dicobalt hexacarbonyl tert-butylacetylene adsorbed on bare Ir(111), non-dissociative adsorption, θ = 0.63 nm⁻²
functional: rev-vdW-DF2
remark: at best metastable, as a reacted form is lower in r2SCAN+rVV10
minimum C-Ir distance between adsorbate C and surface Ir: 2.06 Å

CH3CNCH3 adsorbed on Si-terminated IrSi(011) (axes b < a < c)
functional: rev-vdW-DF2
nearest surface Ir distance from adsorbate C: 2.02 Å
nearest surface Si distance from adsorbate N: 1.82 Å
adsorbate C–C bond length: 1.50 Å
r_max(C–N), adsorbate-internal bonds: 1.46 Å